| crystal | symmetry | case | functional | result |
|---|---|---|---|---|
| MoFe2Pt3 | No. 123 | - | DFT-r2SCAN | B_0 239 GPa |
| BaTiP2S8 | P-3 | Ge substituting for P, 1 in 6 | DFT-HSE06 | calculated max. energy gap near E_F 1.595 eV; calculated energy gap between occupied and unoccupied states 0.000 eV |